First-principles data

ScMgB (space group P-3m1) was studied in DFT (r2SCAN), where its shear elastic modulus equals 49 GPa and its modulus of elasticity equals 120 GPa.
rhombohedral AuInS2 (space group R-3m, rhombohedral) was studied in r²SCAN+rVV10, where its shear elastic modulus equals 14.4 GPa and its modulus of elasticity equals 40.5 GPa.
Within DFT-PBE, orthorhombic LiAlB4 (space group Immm, orthorhombic) is found to have a shear elastic modulus of 112 GPa and a modulus of elasticity of 273 GPa.
Within DFT (r2SCAN), UCo2BeSi (space group P4/nmm) (no spin) is found to have a shear elastic modulus of 95.9 GPa and a modulus of elasticity of 243 GPa.
monoclinic Sr3Ga2As4 (space group C2/c, monoclinic) was studied in DFT (r2SCAN), where its shear elastic modulus equals 28 GPa and its modulus of elasticity equals 70 GPa.
Within DFT (r2SCAN), BaSrSn4As4 (space group P-6m2) (no spin) is found to have a shear elastic modulus of 29 GPa and a modulus of elasticity of 70 GPa.
BaAl2Se4 (space group I422) was studied in DFT (r2SCAN), where its shear elastic modulus equals 19 GPa and its modulus of elasticity equals 47 GPa.
Within r²SCAN+rVV10, trigonal RbAu3S2 (space group P-3m1, trigonal) is found to have a shear elastic modulus of 7 GPa and a modulus of elasticity of 20 GPa.